Simulation summary

non-crystalline In–Ga–Zn oxide with [In]:[Ga]:[Zn] = 1:1:2, O atom (bonded to 4 Zn at 1.93 to 2.06 Å), sample 8, generated by quenching, no defect introduced by r²SCAN (remark: such values missed their lab check; a learned potential made the glass) => ¹⁷O NMR quadrupolar coupling parameter C_Q -2.64 MHz, η (EFG) 0.82
a-In-Ga-O (cation ratio In:Ga = 1:1), O atom (bonded to 3 In and 1 Ga; 3.94 Å from the defect) at interstitial H (charge +1; as a hydroxyl; nearest metals Ga at 2.3 Å, Ga at 2.5 Å, In at 2.7 Å, In at 2.8 Å and Ga at 3.3 Å) by LAK on r2SCAN geometries (remark: such values missed their lab check; a learned potential made the glass; includes a lasting rearrangement of the glass) => ¹⁷O NMR quadrupolar coupling parameter C_Q 1.17 MHz
a-In-Zn-O (cation ratio In:Zn = 5:1), O atom (bonded to 3 In and 1 Zn at 2.01 to 2.50 Å), sample 7, generated by quenching, no defect introduced by HSE06 on r2SCAN geometries (remark: such values missed their lab check; a learned potential made the glass) => ¹⁷O NMR quadrupolar coupling parameter C_Q 2.98 MHz
non-crystalline In–Ga–Zn oxide with [In]:[Ga]:[Zn] = 3:2:1, O atom (bonded to 1 In and 2 Ga; 2.92 Å from the defect) at interstitial H (charge -1; as a hydroxyl; nearest metals Ga at 2.3 Å, Zn at 2.6 Å, In at 2.7 Å, Ga at 2.7 Å and Ga at 3.0 Å) by r²SCAN (remark: such values missed their lab check; a learned potential made the glass; it may ionize in a larger cell; metals trap two of the electrons, and in HSE06 such forms are almost never as stable as charge +1) => ¹⁷O NMR quadrupolar coupling parameter C_Q 5.05 MHz, η (EFG) 0.64
non-crystalline In–Ga–Zn oxide with [In]:[Ga]:[Zn] = 3:1:1, O atom (bonded to 3 In and 1 Ga; 3.73 Å from the defect) at an O vacancy (charge 0; the missing O was bonded to 2 In, 1 Ga and 1 Zn; nearest metals Ga at 1.4 Å, In at 2.0 Å, In at 2.2 Å, Zn at 2.6 Å and Ga at 3.2 Å) by r²SCAN (remark: such values missed their lab check; a learned potential made the glass; it may ionize in a larger cell) => ¹⁷O NMR quadrupolar coupling parameter C_Q -1.92 MHz, η (EFG) 0.17
amorphous In-Zn oxide (In:Zn = 1:3), O atom (bonded to 1 In and 3 Zn; to 1 In and 4 Zn without the defect; 3.06 Å from the defect) at an O vacancy holding two H (charge +2; as one H on metal and a hydroxyl; the missing O was bonded to 1 In and 3 Zn; nearest metals In at 1.9 Å, Zn at 2.2 Å, Zn at 2.2 Å, Zn at 2.3 Å and In at 3.3 Å) by r²SCAN (remark: such values missed their lab check; a learned potential made the glass) => ¹⁷O NMR quadrupolar coupling parameter C_Q 2.94 MHz, η (EFG) 0.17
amorphous Ga-Zn oxide (Ga:Zn = 1:1), O atom (bonded to 1 Ga and 3 Zn at 1.92 to 2.09 Å), defect-free, quenched sample 5 by HSE06 on r2SCAN geometries (remark: such values missed their lab check; a learned potential made the glass) => ¹⁷O NMR quadrupolar coupling parameter C_Q -2.60 MHz
non-crystalline In–Ga–Zn oxide with [In]:[Ga]:[Zn] = 2:3:1, O atom (bonded to 1 In and 2 Ga; 2.65 Å from the defect) at an O vacancy (charge +2; the missing O was bonded to 1 In, 1 Ga and 1 Zn; nearest metals Zn at 2.3 Å, In at 2.4 Å, Ga at 2.6 Å, In at 3.0 Å and In at 3.2 Å) by HSE06 on r2SCAN geometries (remark: such values missed their lab check; a learned potential made the glass; includes a lasting rearrangement of the glass; the sign means little, as η is near 1) => ¹⁷O NMR quadrupolar coupling parameter C_Q 4.39 MHz
amorphous In-Ga-Zn oxide (In:Ga:Zn = 1:2:1), O atom (bonded to 1 In and 2 Ga; 3.14 Å from the defect) at an O vacancy (charge 0; the missing O was bonded to 1 In, 1 Ga and 1 Zn; nearest metals Ga at 1.7 Å, In at 1.8 Å, Zn at 1.9 Å, Ga at 3.7 Å and In at 4.0 Å) by LAK on r2SCAN geometries (remark: such values missed their lab check; a learned potential made the glass) => ¹⁷O NMR quadrupolar coupling parameter C_Q 4.44 MHz
a-In-Ga-O (cation ratio In:Ga = 2:1), O atom (bonded to 3 In and 1 Ga; 3.74 Å from the defect) at an O vacancy (charge +2; the missing O was bonded to 4 In; nearest metals In at 1.8 Å, In at 2.3 Å, In at 2.5 Å, In at 2.8 Å and Ga at 3.5 Å) by LAK on r2SCAN geometries (remark: such values missed their lab check; a learned potential made the glass; includes a lasting rearrangement of the glass) => ¹⁷O NMR quadrupolar coupling parameter C_Q 2.90 MHz
a-Ga-Zn-O (cation ratio Ga:Zn = 2:1), O atom (bonded to 3 Ga at 1.88 to 1.92 Å), sample 6, generated by quenching, no defect introduced by r²SCAN (remark: such values missed their lab check; a learned potential made the glass) => ¹⁷O NMR quadrupolar coupling parameter C_Q 6.08 MHz, η (EFG) 0.19
a-Ga-Zn-O (cation ratio Ga:Zn = 5:1), O atom (bonded to 3 Ga; 2.82 Å from the defect) at interstitial H (charge -1; as H on metal; nearest metals Ga at 1.6 Å, Zn at 2.2 Å, Zn at 2.8 Å, Ga at 2.9 Å and Ga at 3.0 Å) by LAK on r2SCAN geometries (remark: such values missed their lab check; a learned potential made the glass; usually not the lowest form at this charge) => ¹⁷O NMR quadrupolar coupling parameter C_Q 5.43 MHz
amorphous In-Ga-Zn oxide (In:Ga:Zn = 5:1:6), O atom (bonded to 1 In and 3 Zn at 1.94 to 2.13 Å), defect-free, quenched sample 7 by HSE06 on r2SCAN geometries (remark: such values missed their lab check; a learned potential made the glass) => ¹⁷O NMR quadrupolar coupling parameter C_Q -1.27 MHz
non-crystalline In–Ga–Zn oxide with [In]:[Ga]:[Zn] = 4:1:1, O atom (bonded to 2 In and 1 Ga; 3.35 Å from the defect) at an O vacancy (charge 0; the missing O was bonded to 4 In; nearest metals In at 1.6 Å, In at 1.9 Å, In at 2.0 Å, In at 2.7 Å and In at 3.6 Å) by LAK on r2SCAN geometries (remark: such values missed their lab check; a learned potential made the glass) => ¹⁷O NMR quadrupolar coupling parameter C_Q 5.33 MHz
non-crystalline In–Ga–Zn oxide with [In]:[Ga]:[Zn] = 10:1:1, O atom (bonded to 3 In and 1 Ga; to 2 In and 1 Ga without the defect; 3.19 Å from the defect) at an O vacancy with one H 2.6 Å away (charge -1; as H on metal; the missing O was bonded to 3 In; the metals nearest to the vacant site are In at 1.9 Å, In at 2.2 Å, In at 2.3 Å, In at 2.9 Å and Zn at 3.2 Å) by r²SCAN (remark: such values missed their lab check; a learned potential made the glass; it may ionize in a larger cell; metals trap two of the electrons, and in HSE06 such forms are almost never as stable as charge +1) => ¹⁷O NMR quadrupolar coupling parameter C_Q -4.58 MHz, η (EFG) 0.86
a-Ga-Zn-O (cation ratio Ga:Zn = 1:5), O atom (bonded to 1 Ga and 3 Zn; 3.15 Å from the defect) at an O vacancy holding two H (charge +2; as one H on metal and a hydroxyl; the missing O was bonded to 1 Ga and 3 Zn; nearest metals Ga at 1.7 Å, Zn at 2.1 Å, Zn at 2.1 Å, Zn at 2.3 Å and Zn at 3.4 Å) by LAK on r2SCAN geometries (remark: such values missed their lab check; a learned potential made the glass) => ¹⁷O NMR quadrupolar coupling parameter C_Q 2.90 MHz